* GaZnHf4 [#97]: PBEsol (remark: without LO-TO splitting) highest-frequency Γ mode without LO–TO splitting 278 cm-1
* K2GeF6 [Fm-3m]: r2SCAN ρ 3.267 g cm⁻³, mean nearest-neighbor separation 2.048 Å, length of lattice vector a 8.135 Å, average of the 12 shortest interatomic distances from the K site 2.885 Å [lab value: density = 3.01 g/cm³ (cubic), a = 8.357 Å (cubic)]
* Mg3Hg2ZnS6 [P3m1]: PET-OMAD-S (machine-learned potential) formation enthalpy -0.90 eV/atom
* Al4Ir6FeMn [#12]: HSE06 atomic volume 13.5 Å³/atom
* InTlK2I4 [#10]: MACE-MPA-0 (machine-learned potential) Voigt–Reuss–Hill shear modulus 5.61 GPa, VRH Young's modulus 14.65 GPa, Poisson's ratio νH in the Hill approximation 0.307, speed of sound (longitudinal, polycrystalline) 2.213 km s⁻¹, shear sound speed (polycrystalline) 1.168 km s⁻¹, Debye temperature from elastic constants 108.7 K
* ordered Mg0.25Hg0.75S0.5Te0.5 [#160]: PET-MAD-S 1.6 (machine-learned potential) bulk modulus B0 43 GPa
* Ba2CN2Br2 [#12]: SG4 ε(0) 8.5
* Al2Zn2Sr [#139]: WC density of states within about 0.2 eV of the Fermi energy 0.363 states/eV per atom
* Be4TeO7 [F-43m]: r2SCAN (remark: doubtful: two programs disagree under PBEsol) calculated min. direct gap 2.377 eV
* K2FCl [#166]: PBEsol+D3 formation enthalpy -2.40 eV/atom
* AgZr6Sn [P-6m2]: PBEsol softest optical mode frequency at q = 0 (negative if unstable) 66.38 cm-1
* SnTa [#139]: HISS atomic volume 22.1 Å³/atom
* Ti3Nb3Ir2 [R32]: PBEsol bulk modulus B0 213 GPa
* B20 RuSi, +0.5% uniaxial deformation along [110]: HSE06 atomic volume 12.9 Å³/atom
* SrCu3 [R-3m]: PET-OMat-S (machine-learned potential) atomic volume 20.0 Å³/atom
* Mg6S5Se [#12]: HSE06 calculated bandgap energy 3.53 eV